Sc2PdAg (Fm-3m), neutral Pd vacancy, 32-atom cell, from the pure elements; HSE06 (remark: doubtful: it includes the strain energy of another functional's geometry); defect formation energy: 2.86 eV
ZrCuAl (P-6m2, #187), neutral Cu-on-Al antisite (Cu_Al), 36-atom cell, from the pure elements; r2SCAN; defect formation energy: 1.37 eV
ordered W1.5Mo0.5C (P2/m, #10), neutral vacant C site (Va_C) (site 2 of 4), 36-atom cell, from the pure elements; SOGGA (remark: doubtful: it includes the strain energy of another functional's geometry); defect formation energy: 0.94 eV
ordered In0.625Ga0.375As (P3m1, #156), neutral Ga-on-In antisite (Ga_In) (site 3 of 3), 32-atom cell, from the pure elements; LDA (remark: doubtful: it includes the strain energy of another functional's geometry); defect formation energy: -0.06 eV